Calculated properties

* lithium tungsten oxide-IV (space group C2/c, #15): r2SCAN RMS atomic displacement (Li, a axis, 298 K) 0.133 Å, square root of the b-axis mean-square displacement of Li at 298 K 0.119 Å, 298 K rms displacement ⟨u_c²⟩^(1/2) of lithium atoms 0.118 Å, RMS atomic displacement (W, a axis, 298 K) 0.084 Å, square root of the b-axis mean-square displacement of W at 298 K 0.078 Å, 298 K rms displacement ⟨u_c²⟩^(1/2) of tungsten atoms 0.069 Å
* RhFeHfSc (space group P4mm, #99): r²SCAN+SOC Fe orbital moment for magnetization along the a axis 0.011 μB, Rh orbital moment for magnetization along the a axis 0.010 μB, m_orb(Fe) for M ∥ b 0.007 μB, m_orb(Rh) for M ∥ b 0.012 μB
* FeBa2SbO6 (space group Fm-3m, #225): r²SCAN+SOC m_orb(Fe) for M ∥ c 0.018 μB, Fe orbital moment for magnetization along the a axis 0.018 μB
* ordered Ga0.25Al0.75N (space group Pm, #6): r2SCAN Kurtz–Perry effective second-harmonic generation coefficient d_KP 1.04 pm/V, largest nonlinear optical coefficient d with fundamental and second harmonic polarised in the same direction 1.64 pm/V, Miller δ 0.024 pm/V
* ZnFe4V5 (space group P4/mmm, #123): r²SCAN+SOC magnetocrystalline anisotropy constant 0.16 MJ/m³, MCA energy 0.015 meV per magnetic atom
* ordered In0.25Al0.75As (space group P-43m, #215), V_In, in the growth limit that most favours this defect: r²SCAN with HSE06 band edges formation energy (E_F = E_g/2) 2.71 eV
* BiIr2Mg8 (space group Cm, #8): r2SCAN electric field gradient V_zz at Ir 5.92 ×10²¹ V/m², asymmetry parameter of the electric field gradient at Ir 0.90, magnitude of C_Q(Ir) 117 MHz, highest-frequency Ir NQR line 65.9 MHz, asymmetry parameter of the electric field gradient at Bi 0.14
* CuAu-ordered copper indium selenide: r²SCAN+rVV10 rms atomic displacement of copper per Cartesian direction at 298 K 0.144 Å, rms atomic displacement of indium per Cartesian direction at 298 K 0.115 Å, rms atomic displacement of selenium per Cartesian direction at 298 K 0.111 Å
* AlAuDy (space group Pnma, #62): r2SCAN electric field gradient V_zz at Au 10.7 ×10²¹ V/m², asymmetry parameter of the electric field gradient at Au 0.82, magnitude of C_Q(Au) 141 MHz, highest-frequency Au NQR line 78.1 MHz
* junction between AlGaN (Al fraction 0.4375) and InGaN (In fraction 0.1875) (substrate: GaN(10−10)): HSE06+SOC (remark: this method failed a lab check: barrier for holes) hole barrier from Al0.4375Ga0.5625N into In0.1875Ga0.8125N -0.424 eV
* AuAgNa4As2 (space group C2/m, #12), 197Au Mössbauer spectrum: r2SCAN quadrupole splitting ΔE_Q of Au -5.21 mm/s, electric field gradient V_zz at Au -47.9 ×10²¹ V/m², asymmetry parameter of the electric field gradient at Au 0.40
* Pt4Fe5 (space group I4/mmm, #139): r²SCAN+SOC magnetocrystalline anisotropy constant -0.80 MJ/m³, MCA energy -0.12 meV per magnetic atom
* C (space group Fd-3m), As on C's site next to P on C's site: HSE06 (remark: As_C–P_C(-1) is lower with its parts further apart) pairing energy (energy cost of separating the pair) for (As_C-P_C) (q = -1) formed from As_C (q = 0) + P_C (q = 0) + e⁻ 0.37 eV
* Ir2Ni (space group P-3m1, #164), 193Ir Mössbauer spectrum: r2SCAN quadrupole splitting ΔE_Q of Ir 0.35 mm/s, electric field gradient V_zz at Ir 2.26 ×10²¹ V/m², asymmetry parameter of the electric field gradient at Ir 0.00
* CuZrSiAs (space group P4/nmm, #129), hole-type charge carriers: HSE06+SOC Seebeck coefficient S at T = 300 K and doping concentration 1e+18 cm⁻³ -6 μV/K, Seebeck coefficient S at T = 300 K and doping concentration 1e+19 cm⁻³ -6 μV/K, Seebeck coefficient S at T = 300 K and doping concentration 1e+20 cm⁻³ -6 μV/K, Seebeck coefficient S at T = 300 K and doping concentration 1e+21 cm⁻³ -13 μV/K
* CrPbLiO4 (space group Imma, #74): r²SCAN+SOC magnetocrystalline anisotropy constant 0.053 MJ/m³, MCA energy 0.028 meV per magnetic atom
* HgLa2I6 (space group P-31m, #162): r²SCAN+rVV10 magnitude of C_Q(Hg) 2.78 MHz, highest-frequency Hg NQR line 1.39 MHz
* ZnPtNiSc (space group I-4m2, #119): r2SCAN electric field gradient V_zz at Ni 0.01 ×10²¹ V/m², electric field gradient V_zz at Pt 5.43 ×10²¹ V/m²
* Hg2CuBS4 (space group I-4, #82), V_S: HSE06 (remark: further charges may be stable) (2+/0) transition level above the valence band 0.39 eV, (2+/0) transition level below the conduction band 0.86 eV
* La2MgTiO6 (space group P21/c), on the r2SCAN structure: G₀W₀@r²SCAN computed E_g 5.2 eV
* Co4Ni4Rh (space group I4/mmm): r²SCAN+SOC m_orb(Rh) for M ∥ c 0.060 μB, Rh orbital moment for magnetization along the a axis 0.067 μB
* GaBe2CuS4 (space group I-42m, #121), n-type conduction: HSE06+SOC Seebeck coefficient S at T = 300 K and doping concentration 1e+18 cm⁻³ -517 μV/K, Seebeck coefficient S at T = 300 K and doping concentration 1e+19 cm⁻³ -322 μV/K, Seebeck coefficient S at T = 300 K and doping concentration 1e+20 cm⁻³ -146 μV/K, Seebeck coefficient S at T = 300 K and doping concentration 1e+21 cm⁻³ -45 μV/K
* Tl2Ba (space group P63/mmc, #194), hole-type charge carriers: r²SCAN+SOC (remark: The undoped crystal's own electrons and holes change the coefficient by 10 μV/K or more up to 10²⁰ per cm³ at 300 K, up to 10²⁰ at 600 K and up to 10²¹ at 900 K, and the second set's often at heavier doping and lower temperature too. Those values, of which some even have their sign reversed, hang on the overlap, and on giving electrons and holes the same relaxation time. r2SCAN can close a real gap. HSE06 gives these bands no gap) Seebeck coefficient S at T = 300 K and doping concentration 1e+20 cm⁻³ 9 μV/K
* Zn3Au2CuHfSc2 (space group Amm2, #38): r2SCAN magnitude of C_Q(Hf) 881 MHz, highest-frequency Hf NQR line 189 MHz
* Al2Ir2Mg (space group P4/mbm, #127): r2SCAN magnitude of C_Q(Ir) 503 MHz, highest-frequency Ir NQR line 267 MHz
* RhY3 (space group Cmcm, #63): r2SCAN electric field gradient V_zz at Rh 9.04 ×10²¹ V/m², asymmetry parameter of the electric field gradient at Rh 0.25
* CuCrV4O12 (space group C2): r²SCAN+SOC magnetocrystalline anisotropy constant 0.0047 MJ/m³, MCA energy 0.0068 meV per magnetic atom
* CrMnCo2 (space group P4/mmm): r²SCAN+SOC magnetocrystalline anisotropy constant -0.36 MJ/m³, MCA energy -0.027 meV per magnetic atom
* Bi2O2Te(103) on a RbPrSe2(10-11) substrate: r²SCAN+rVV10 interfacial dipole shift 0.98 eV
* GaIrNiMn (space group I-4m2, #119): r²SCAN+SOC Mn orbital moment for magnetization along the a axis 0.045 μB
* BPO4(100) on top of BiSe2(10-1): r²SCAN+rVV10 with HSE06 band edges hole barrier from BPO4 into BiSe2 -6.30 eV, electron barrier from BiSe2 into BPO4 2.64 eV
* θ-Al2O3 (space group C2/m), Hf on Al's site next to a vacancy of O: HSE06 (remark: at or just beyond a band edge in HSE06) (1-/3-) transition level above the valence band 6.72 eV, (1-/3-) transition level below the conduction band -0.15 eV